DFT results

Cu2MnSiSe4 in I-42m, no. 121, neutral Cu-site vacancy, 32-atom simulation cell, with respect to the elemental phases by DFT-PBEsol => defect formation energy 0.16 eV
Ni7Sn in Fm-3m, no. 225, Mn substitutional on Ni (next to 12 Ni), sublattice concentration 1/28 by MVS (remark: doubtful) => net magnetic moment of the simulation cell (spin only) 17.85 Bohr magnetons